Simulation summary

r2SCAN gives the (111) surface of MgSnF4 in P-1, #2 (terminated by SnF over F, from the bulk band edges) an ionization potential (IP) of 6.03 eV.